Calculated properties

Si dangling bond (backed by two O and one Si) with added O near the interface of SiO2 on Si0.75Ge0.25(110) strained to Si, z = 1.4 Å into amorphous SiO2, with z = 0 at interface 1 | HISS (remark: one site in one model; the site was built around H, so may be tight; a lower structure may be missing; the passivant also bonds to other atoms; not checked against measurements) | binding energy of O relative to a free O atom (positive if bound), charge state -1 before and after binding 8.73 eV | binding energy of O in the p-type limit (E_F at the Si0.75Ge0.25 VBM, free-atom reference, positive if bound) 6.65 eV | energy cost of removing the bound O as a free atom with E_F at mid-gap of Si0.75Ge0.25 7.71 eV | oxygen binding energy referenced to the isolated atom in the n-type limit (Fermi energy at the CBM of Si0.75Ge0.25, positive if favorable) 8.29 eV